r2SCAN run on GaN (space group P63mc), ordered alloy with Ge on 1 of 8 Ga sites, wurtzite structure, neutral Ga7GeN8 cell of symmetry P3m1, in tension along [0001], other stresses relaxed (remark: run without spin, though a magnetic state lies lower at the highest stress) finished: shortest Ge–N bond length at peak stress among bonds present in the unstrained crystal = 1.93 Å, longest Ge-N distance at maximum stress among pairs that are neighbours in the undeformed lattice = 2.55 Å, shortest Ga–N bond length at peak stress among bonds present in the unstrained crystal = 1.9 Å, longest Ga-N distance at maximum stress among pairs that are neighbours in the undeformed lattice = 2.31 Å